First-principles data

Ti6CSb2 (Fm-3m), (111) surface plane, 4.8 Å film / r²SCAN+D3(BJ)+SOC / electronic DOS in a window of about ±0.2 eV centered on the Fermi energy: 1.126 states/eV per atom
Ta3TiC3Si (Cm) / HSE03 / electronic DOS in a window of about ±0.2 eV centered on the Fermi energy: 0.292 states/eV per atom